According to rev-vdW-DF2//r2SCAN+rVV10, bis(ethylcyclopentadienyl)ruthenium adsorbed on a full inhibitor layer of hexamethyldisilazane (bound by SiMe3(NHSiMe3) + H* → SiC3H9* + SiC3H11N; 2.8 per nm²), less one molecule per cell, on amorphous SiO2 with 4.1 OH/nm² (1.45 nm² surface unit cell) (remark: not checked against measurements; one patch of a glass that a learned potential made; the slab has a lower form) has a molecular adsorption energy (negative if bound) of -0.66 eV.